When YNbCoAu (Amm2) (-0.75% uniaxial strain along [001]) is calculated with r2SCAN meta-GGA, the volume per atom is 18.7 Å³/atom.

When trigonal Cs3BiSbBr9 (P3m1, #156) is calculated with AM05, the effective mass of electrons is 0.37 m_e.

We ran rSCAN on trigonal ordered Ta0.5Nb0.5N (P3m1, #156) and found that its mean density of states in a window of roughly ±0.2 eV centred on E_F is 0.242 states/eV per atom and its average v_F is 3.175 10⁵ m/s.

When trigonal In2AlN3 (P3m1, #156) is calculated with DFT (PBE), the crystal density is 5.825 g/cm³, the mean distance to the closest neighbouring atom is 2.034 Å, the lattice parameter along the a axis is 3.411 Å, the unit-cell edge length c is 16.90 Å and the mean N-site bond distance (CN = 4) is 2.100 Å.